DFT results

Task: estimate the detailed balance with unit sticking on optB88-vdW//rev-vdW-DF2 result for CH3I on the Al-terminated (100) surface of NiAl (remark: the same calculation in rev-vdW-DF2 missed its lab check on binding energies).
Answer: lg(k_des/s⁻¹) at T = 200 °C 7.3, lg(k_des/s⁻¹) at T = 300 °C 8.5 and lg(k_des/s⁻¹) at T = 400 °C 9.4

Task: estimate the detailed balance with unit sticking on optB88-vdW//rev-vdW-DF2 result for Al(CH3)2Br on aluminum-terminated D0₂₃-structured ZrAl3(110) (remark: the same calculation in rev-vdW-DF2 missed its lab check on binding energies; some starts fell apart, so it may be short-lived).
Answer: lg(k_des/s⁻¹) at T = 200 °C 2.7, lg(k_des/s⁻¹) at T = 300 °C 5.3 and lg(k_des/s⁻¹) at T = 400 °C 7.1